r2SCAN+rVV10 on rev-vdW-DF2 geometries run on (111) face of bare rhodium, ordered monolayer of the thiol C11H22S (R-SH → RS* + ½ H2, R = undec-10-enyl) (remark: this kind of calculation missed its lab check) finished: packing density with the lowest energy per molecule among 4.02, 4.6 and 5.36 = 4.02 molecules/nm²
rev-vdW-DF2 run on (110) face of bare copper, ordered monolayer of the carboxylic acid C5H10O2 (R-COOH → RCOO* + ½ H2, R = butyl) (remark: this kind of calculation missed its lab check) finished: packing density with the lowest energy per molecule among 3.72, 4.46 and 5.58 = 4.46 molecules/nm²
optB88-vdW on rev-vdW-DF2 geometries run on clean monoclinic ZrO2(001), ordered monolayer of the sulfonic acid C4H10O3S (R-SO3H → RSO3* + H*, R = butyl, H* on a surface anion) (remark: this kind of calculation missed its lab check; at one density or more, includes a rearrangement of the surface) finished: packing density with the lower energy per molecule (2.48 vs. 3.73) = 2.48 molecules/nm²
BEEF-vdW on rev-vdW-DF2 geometries run on bare rutile SnO2(110), ordered monolayer of the carboxylic acid C12H24O2 (R-COOH → RCOO* + H*, R = undecyl, H* on a surface anion) (remark: this kind of calculation missed its lab check; sensitive to the slab's thickness; at one density or more, not every molecule is bonded to the surface; at one density or more, protons moved, so the layer isn't quite the equation's product) finished: packing density with the lowest energy per molecule among 2.33, 3.11 and 4.66 = 2.33 molecules/nm²
optB88-vdW on rev-vdW-DF2 geometries run on (0001) face of bare cobalt, ordered monolayer of the carboxylic acid C7HF5O2 (R-COOH → RCOO* + ½ H2, R = pentafluorophenyl) (remark: this kind of calculation missed its lab check) finished: packing density with the lowest energy per molecule among 2.72, 3.17 and 3.81 = 3.81 molecules/nm²
r2SCAN+rVV10 on rev-vdW-DF2 geometries run on bare Au(111), ordered monolayer of the alcohol C10H5F17O (R-OH → RO* + ½ H2, R = 1H,1H,2H,2H-perfluorodecyl) (remark: this kind of calculation missed its lab check; without the herringbone reconstruction) finished: packing density with the lowest energy per molecule among 2.29, 2.75 and 3.43 = 2.75 molecules/nm²
optB88-vdW on rev-vdW-DF2 geometries run on Si(110), with one H on each top Si atom, ordered monolayer of the alkene C20H40 (Si-H* + R-CH=CH2 → Si-CH2CH2R*, R = octadecyl) (remark: this kind of calculation missed its lab check) finished: packing density with the lower energy per molecule (3.19 vs. 4.79) = 4.79 molecules/nm²
optB88-vdW on rev-vdW-DF2 geometries run on pristine (101) face of TiO2 in the anatase structure, ordered monolayer of the carboxylic acid C8H8O2 (R-COOH → RCOO* + H*, R = benzyl, H* on a surface anion) (remark: this kind of calculation missed its lab check) finished: packing density with the lowest energy per molecule among 2.58, 3.45 and 5.17 = 2.58 molecules/nm²